Computed values

crystal	symmetry	method	magnetization M [μB per atom]
HfTa₂As₂Se	P6̄m2	DFT-r2SCAN	0.00
RhSbSe	Pmn21	DFT-r2SCAN	0.00
L12 titanium trialuminide	-	DFT-PBEsol	0.00
ReB2-type RuB2	P63/mmc	optB86b-vdW	0.00
Sr₄Be₂ZrSi₃O₁₄	Cm	DFT-r2SCAN	0.00
molybdic anhydride-II	-	r²SCAN+D4	0.00
La₂PbN	P4/nmm	DFT (LDA)	0.00
ZrMn₂Fe₃	R3m	DFT-r2SCAN	0.00
layered LiRhO2	R-3m	DFT-r2SCAN	0.00
Sb₂TeSe₂	R3m	rev-vdW-DF2	0.00
Fe₄NiPt	P3m1	DFT-r2SCAN	2.19
CuHg	P2₁3	DFT-r2SCAN	0.00